IrSbS [Pca2$_1$, #29] by r2SCAN → average Bader volume per Ir atom 19.0 Å^3, average Bader volume per Sb atom 19.0 Å^3, average Bader volume per S atom 18.0 Å^3
SnCuRhMn [F-43m, #216] by r2SCAN → average Bader volume per Mn atom 11.5 Å^3, average Bader volume per Rh atom 18.7 Å^3, average Bader volume per Cu atom 13.1 Å^3, average Bader volume per Sn atom 17.1 Å^3
TiPbTlBr$_6$ [P1, #1] by r²SCAN+U+rVV10 → average Bader volume per Tl atom 30.9 Å^3, average Bader volume per Pb atom 27.4 Å^3, average Bader volume per Ti atom 10.5 Å^3, average Bader volume per Br atom 34.3 Å^3
Pd2VTe6 [C2/m] by r²SCAN+rVV10 → average Bader volume per Pd atom 18.0 Å^3, average Bader volume per V atom 12.1 Å^3, average Bader volume per Te atom 30.2 Å^3